According to r2SCAN+rVV10, a slab model of the monoclinic ZrO2 (001) surface (P21/c, free-standing, 6 cation layers) (2×1 cell, bare, 1 Sn_Zr per 54 Å² cell, dopants in the outermost cation layer) (remark: not checked against measurements) has an average effective coordination number of Sn of 4.8, an average Sn–ligand distance in the first coordination shell of 2.029 Å, a mean net atomic charge of Sn from Bader analysis of 2.45 e and an average change in bond vectors far from the dopants of 0.01 Å.